formula, symmetry, case, functional, result
L12 Pd3Fe, -, "Ga_{Fe} center, sublattice concentration 1/8", PBE, lattice constant a 3.891 Å; mean distance from the doped site to its 12 nearest neighbours 2.769 Å; change in volume per atom 0.248 %
CuGaPCl, No. 24, "Zn_{Cu} center, 25% Zn doping", PBEsol, lattice constant a 5.493 Å; lattice constant b 5.642 Å; lattice constant c 10.86 Å; mean distance from the doped site to its 2 nearest neighbours 2.292 Å; change in volume per atom 4.111 %
MoReS2Te2, No. 44, "Bi_{Te} center (next to 2 Mo and 1 Re), 12.5% Bi doping", r²SCAN, lattice constant a 7.035 Å; lattice constant b 7.428 Å; lattice constant c 10.30 Å; mean distance from the doped site to its 3 nearest neighbours 2.985 Å; change in volume per atom 1.032 %
SnGe2Si3N8, No. 6, -, PBEsol, lattice constant a 7.853 Å; lattice constant b 3.044 Å; lattice constant c 8.007 Å